First-principles data

At the LDA level, the (010) surface of SnSiO4 (Cmmm) (6.4 Å film) shows an electron affinity of 6.23 eV.